formula & symmetry & system & theory & remark & WF [eV] \\
\hline
NiAuIn2 & - & (11-20) film, about 8 Å thick, with Sn for the outermost In & HSE & - & 4.44 \\
C1 Nb2 S1 Se1 & P3m1, trigonal & 2D sheet, 1 layer & r²SCAN+rVV10 & doubtful & 5.17 \\